Simulation summary

B4P3As (No. 156), neutral B vacancy defect (site 3 of 4), 32-atom simulation cell | r2SCAN | average outward breathing displacement of the defect's nearest neighbours 0.017 Å | maximum displacement of a host atom from its unrelaxed position 0.040 Å